{"compound": "ScCu4Sn", "space_group": "F-43m", "method": "DFT (LDA)", "remark": "doubtful: it includes the strain energy of another functional's geometry", "E_form [eV/atom]": -0.22}
{"compound": "SrZrSe3", "space_group": "Pnma", "method": "DFT (LDA)", "remark": "doubtful: it includes the strain energy of another functional's geometry", "E_form [eV/atom]": -1.64}
{"compound": "ZrPdGe", "space_group": "Pnma", "method": "DFT-r2SCAN", "E_form [eV/atom]": -0.96}
{"compound": "Pb3Hg5S7Se", "space_group": "P3m1", "method": "SG4", "E_form [eV/atom]": -0.17}